Compound, Theory, "d(C_ads–Ir_surf), shortest [Å]", "d(O_ads–Ir_surf), shortest [Å]", C–H bond length in the adsorbate [Å], d_max(C-C) within the adsorbate [Å], C–O bond length in the adsorbate [Å]
cyclo-C(CH)CCCCH(O) adsorbed on Ir(100), rev-vdW-DF2, 2.06, 2.17, 1.10, 1.56, 1.45